First-principles data

β-Si3N4 [P63/m], O on N's site, on the N site with 3 Si neighbours at a mean 1.74 Å, net spin 1 μB at charge -2 and 0 μB at charge -3, in a metastable form at charge -3
functional: HSE06
remark: it has rearranged away from the named sites; one charge is never the lowest (negative U); such values missed their lab check
E(q = -2, Req of q = -3) − E(q = -2, Req of q = -2): 1.11 eV
Huang–Rhys factor S for relaxation in charge state -2 from the geometry of charge state -3: 21
accepting-mode phonon energy ħΩ for charge state -2, along the -2/-3 configuration coordinate: 48 meV
E(q = -3, Req of q = -2) − E(q = -3, Req of q = -3): 1.13 eV
Huang–Rhys factor S for relaxation in charge state -3 from the geometry of charge state -2: 18
accepting-mode phonon energy ħΩ for charge state -3, along the -2/-3 configuration coordinate: 55 meV